First-principles data

* silver indium telluride (I-42d, tetragonal), biaxially strained by -2.4% in the (100) plane: DFT-LDA E(ε) − E(0) 5.517 meV atom⁻¹, mean in-plane normal stress in the tension-positive convention -1.152 GPa